DFT results

Ba2ZrPbO6 (Fm-3m) by hybrid DFT (HSE06) → theoretical electronic band gap 3.34 eV
CaCu2O2 (I41/amd), at 20 GPa by GLLB-SC → theoretical electronic band gap 2.94 eV